Simulation summary

compound	system	method	remark	transition level above valence band of amorphous In2O3 (+1/-1) [eV]
defect complex of Al_In and F near the interface of amorphous HfO2 on amorphous In2O3	3.0 Å into the a-In2O3 from interface 1	r2SCAN	one site in one model; the glass itself may hold the carrier; includes a wider rearrangement of the stack; involves a charge at which the stack's own anions bond to each other; the same calculation in HSE06 missed its lab check	0.52